Computed values

Within r²SCAN, Ti3Rh (space group Pm-3m) is found to have an E_f of -0.29 eV/atom.

Ti₃S₄Se₂ (space group P3m1) was studied in DFT-LDA (remark: doubtful: it includes the strain energy of another functional's geometry), where its E_f equals -1.36 eV/atom.

Ga₇InAs₈ (space group R3m) was studied in DFT-LDA (remark: doubtful: it includes the strain energy of another functional's geometry), where its E_f equals -0.30 eV/atom.

GaB₄N₄P (space group R3m) was studied in r²SCAN, where its E_f equals -0.52 eV/atom.

Ti2NbTa3N6 (space group R3) was studied in PET-OMat-S (machine-learned potential), where its E_f equals -1.13 eV/atom.

MnAsS4 (space group C2/m) was studied in rev-vdW-DF2 (remark: doubtful: it includes the strain energy of another functional's geometry), where its E_f equals -0.43 eV/atom.

Cr3Si-type Nb₃Si was studied in OFR2, where its E_f equals -0.39 eV/atom.

Within r²SCAN, AlGa₃Sb₃N (space group Pmm2) is found to have an E_f of -0.14 eV/atom.

Mn2AlSi (space group I4mm) was studied in RPA@r²SCAN, where its E_f equals -0.22 eV/atom.

Sc3Pd2Ga3Si (space group P-62m) was studied in DFT-LDA, where its E_f equals -0.79 eV/atom.

Within r²SCAN+SOC, ZnPt₃CaSr (space group R3m) is found to have an E_f of -0.88 eV/atom.

Within r²SCAN, Cd3Hg2STe4 (space group Imm2) is found to have an E_f of -0.45 eV/atom.

Within RPA@r²SCAN, indium niobate (InNbO₄) (space group Cmmm) is found to have an E_f of -2.38 eV/atom.

Co2NiZnN (space group P4/mmm) was studied in SCAN (remark: doubtful: it includes the strain energy of another functional's geometry), where its E_f equals -0.12 eV/atom.

CdNaP (space group P6̄m2) was studied in r²SCAN, where its E_f equals -0.33 eV/atom.

Within HSE, ZrHfCTe (space group P6̄m2) is found to have an E_f of -1.03 eV/atom.